First-principles data

formula & symmetry & system & functional & calculated electronic band gap [eV] & measured \\
\hline
Mg3CdZn2O6 & P3m1 & - & r2SCAN & 0.94 & - \\
molybdenum & Im-3m, #229 & -0.8% biaxial strain in the (111) plane & LDA & 0.00 & unstrained Mo (Im-3m): band gap = 0 eV (a metal, no gap) \\
AlLuO$_{8}$Ta$_{2}$ & Cmmm, #65 & on the lattice of ScAlTa2O8 & r²SCAN+rVV10 & 2.94 & - \\
monoclinic CaGe$_{2}$O$_{5}$ & - & -2% biaxial strain in the (001) plane & r2SCAN & 3.68 & - \\
double perovskite Sr2AlTaO6 & Fm-3m & - & DD-PBE0 & 5.75 & - \\
Al$_{2}$GaGe$_{2}$IrSc$_{3}$ & Amm2, #38 & - & LDA & 0.00 & - \\
Ba$_{2}$H$_{5}$Ir & I4mm, #107 & - & HSE06 & 0.73 & - \\
AsCsRb$_{2}$ & Fm-3m, #225 & - & MS2 & 1.14 & - \\